DFT results

Task: estimate the mTASK result for Sr2ScAuO6 [#225] (3 GPa).
Answer: calculated electronic band gap 2.42 eV